[TASK on r2SCAN geometries] Zn₂SnO₄ (P₄₁₂₂) with 12.5% of the Sn sites occupied by W (1.5×10²¹ cm⁻³), periodic array of neutral dopants, at the undoped r2SCAN lattice, no spin-orbit coupling (remark: not checked against measurements): mean energy of the minority-spin W d level in the conduction band (above the valence band edge) = 5.64 eV, bottom of the minority-spin W d level in the conduction band (above the valence band edge) = 5.21 eV, top of the minority-spin W d level in the conduction band (above the valence band edge) = 6.29 eV, filling of the minority-spin W d level in the conduction band = 0.0 %, share on W of the minority-spin W d level in the conduction band = 54 %